Computed values

- N atom adsorbed on the clean Ir(111) surface, coverage 0.98 per nm²: vdW-DF2 shortest N_ads–Ir_surf bond distance 1.98 Å